Computed values

trigonal LiRh3Ge6 (#164), (10-13)-oriented surface
functional: r2SCAN
surface energy: 0.81 J/m²